Computed values

When the etch step (*O)3Si(OH) + HF(g) → (*O)3SiF + H2O(g) (HF replacing OH) on amorphous SiO2 surface bearing 1.4 free OH groups per square nanometer (initial d(Si-O) = 1.62, 1.64, 1.64, 1.66 Å at the reacting Si, 1.62 Å bond broken, cell area 1.45 nm²) is calculated with transition-state theory on HSE06-D3(BJ)//r2SCAN+rVV10 (remark: r2SCAN+rVV10 missed its lab check on barriers; one patch of a glass that a learned potential made; one site of one small amorphous model; other bonds change too; the surface is metastable, as it has a lower form), the common logarithm of the rate coefficient in s⁻¹ for crossing the barrier from the adsorbed state at 25 °C is -8.7, the common logarithm of the rate coefficient in s⁻¹ for crossing the barrier from the adsorbed state at 250 °C is 0.2 and the common logarithm of the rate coefficient in s⁻¹ for crossing the barrier from the adsorbed state at 600 °C is 4.8.